Calculated properties

LAK on r2SCAN geometries gives arsenic-doped 3C-SiC (F-43m) with [As_Si] = 4.5×10²⁰ cm⁻³ (0.926% of that sublattice) (periodic charge-neutral doping, pristine r2SCAN lattice constants, SOC not included) (remark: the same calculation in HSE06 missed its lab check) a computed change in the band gap on doping (between the host-like band edges) of -0.020 eV.
B3LYP-D4/C-PCM gives Si(NHSiH3)2(NH2)-NH2 in an aqueous medium (before reaction begins at the bond denoted by the dash) a Si-N distance (bond to the leaving group) of 1.723 Å.